* Sr2MgMoO6 in Fm-3m: r2SCAN meta-GGA B/G 1.58, speed of longitudinal sound waves 7.09 km s⁻¹, speed of sound (transverse waves) 4.15 km s⁻¹, average sound speed v_avg 4.60 km s⁻¹, T_D 594 K, minimum lattice thermal conductivity 1.6 W m-1 K-1
* Hf₂CuGa₃ in Cm, monoclinic: r2SCAN meta-GGA (remark: metallic, and in good metals electrons carry most of the heat) B/G 1.87, speed of longitudinal sound waves 4.66 km s⁻¹, speed of sound (transverse waves) 2.61 km s⁻¹, average sound speed v_avg 2.90 km s⁻¹, T_D 340 K, minimum lattice thermal conductivity 0.85 W m-1 K-1
* YMg₂In in P4/mmm, tetragonal: r2SCAN meta-GGA (remark: metallic, and in good metals electrons carry most of the heat) B/G 1.69, speed of longitudinal sound waves 4.62 km s⁻¹, speed of sound (transverse waves) 2.65 km s⁻¹, average sound speed v_avg 2.95 km s⁻¹, T_D 303 K, minimum lattice thermal conductivity 0.66 W m-1 K-1
* Y₂Al₃Ge₂ in C2/m, monoclinic: r2SCAN meta-GGA (remark: metallic, and in good metals electrons carry most of the heat) B/G 1.38, speed of longitudinal sound waves 5.86 km s⁻¹, speed of sound (transverse waves) 3.56 km s⁻¹, average sound speed v_avg 3.93 km s⁻¹, T_D 433 K, minimum lattice thermal conductivity 0.99 W m-1 K-1
* TaIr₄Al₃ in P4/mmm, tetragonal: r2SCAN meta-GGA (remark: metallic, and in good metals electrons carry most of the heat) B/G 1.79, speed of longitudinal sound waves 5.51 km s⁻¹, speed of sound (transverse waves) 3.11 km s⁻¹, average sound speed v_avg 3.46 km s⁻¹, T_D 428 K, minimum lattice thermal conductivity 1.1 W m-1 K-1
* CaGeN₂ in Pna2₁, orthorhombic: r2SCAN meta-GGA B/G 1.98, speed of longitudinal sound waves 6.44 km s⁻¹, speed of sound (transverse waves) 3.54 km s⁻¹, average sound speed v_avg 3.94 km s⁻¹, T_D 493 K, minimum lattice thermal conductivity 1.3 W m-1 K-1
* LaTi₃O₇ in P2₁/m, monoclinic: r2SCAN+U B/G 2.02, speed of longitudinal sound waves 7.12 km s⁻¹, speed of sound (transverse waves) 3.89 km s⁻¹, average sound speed v_avg 4.33 km s⁻¹, T_D 563 K, minimum lattice thermal conductivity 1.6 W m-1 K-1
* Hf₆O in P3̄1m, trigonal: r2SCAN meta-GGA (remark: metallic, and in good metals electrons carry most of the heat) B/G 1.72, speed of longitudinal sound waves 4.26 km s⁻¹, speed of sound (transverse waves) 2.44 km s⁻¹, average sound speed v_avg 2.71 km s⁻¹, T_D 300 K, minimum lattice thermal conductivity 0.70 W m-1 K-1
* CoSnSb in F4̄3m, cubic: r2SCAN meta-GGA (remark: metallic, and in good metals electrons carry most of the heat) B/G 3.88, speed of longitudinal sound waves 4.10 km s⁻¹, speed of sound (transverse waves) 1.79 km s⁻¹, average sound speed v_avg 2.02 km s⁻¹, T_D 223 K, minimum lattice thermal conductivity 0.59 W m-1 K-1
* BeS in P4₂/mnm, tetragonal: r2SCAN meta-GGA B/G 1.81, speed of longitudinal sound waves 8.31 km s⁻¹, speed of sound (transverse waves) 4.68 km s⁻¹, average sound speed v_avg 5.21 km s⁻¹, T_D 628 K, minimum lattice thermal conductivity 1.6 W m-1 K-1
* MnPt₂Cu₆ in C2/m, monoclinic: r2SCAN meta-GGA (remark: metallic, and in good metals electrons carry most of the heat) B/G 2.91, speed of longitudinal sound waves 4.61 km s⁻¹, speed of sound (transverse waves) 2.24 km s⁻¹, average sound speed v_avg 2.52 km s⁻¹, T_D 321 K, minimum lattice thermal conductivity 0.93 W m-1 K-1
* Mo6GaGe in Pm-3: r2SCAN meta-GGA (remark: metallic, and in good metals electrons carry most of the heat) B/G 1.91, speed of longitudinal sound waves 6.53 km s⁻¹, speed of sound (transverse waves) 3.63 km s⁻¹, average sound speed v_avg 4.04 km s⁻¹, T_D 487 K, minimum lattice thermal conductivity 1.3 W m-1 K-1
* Ca₂In₈Bi in P4/mmm, tetragonal: r2SCAN meta-GGA (remark: metallic, and in good metals electrons carry most of the heat) B/G 2.78, speed of longitudinal sound waves 3.00 km s⁻¹, speed of sound (transverse waves) 1.48 km s⁻¹, average sound speed v_avg 1.66 km s⁻¹, T_D 163 K, minimum lattice thermal conductivity 0.36 W m-1 K-1
* Ti₆RhP₂ in P6̄2m, hexagonal: r2SCAN meta-GGA (remark: metallic, and in good metals electrons carry most of the heat) B/G 1.99, speed of longitudinal sound waves 6.97 km s⁻¹, speed of sound (transverse waves) 3.82 km s⁻¹, average sound speed v_avg 4.26 km s⁻¹, T_D 512 K, minimum lattice thermal conductivity 1.3 W m-1 K-1
* La₂CoAl₄Ge₂ in I4/mmm, tetragonal: r2SCAN meta-GGA (remark: metallic, and in good metals electrons carry most of the heat) B/G 1.41, speed of longitudinal sound waves 5.47 km s⁻¹, speed of sound (transverse waves) 3.30 km s⁻¹, average sound speed v_avg 3.65 km s⁻¹, T_D 400 K, minimum lattice thermal conductivity 0.91 W m-1 K-1
* Ca₂RhPd₃Sn₄ in P4̄m2, tetragonal: r2SCAN meta-GGA (remark: metallic, and in good metals electrons carry most of the heat) B/G 4.03, speed of longitudinal sound waves 3.93 km s⁻¹, speed of sound (transverse waves) 1.70 km s⁻¹, average sound speed v_avg 1.92 km s⁻¹, T_D 204 K, minimum lattice thermal conductivity 0.52 W m-1 K-1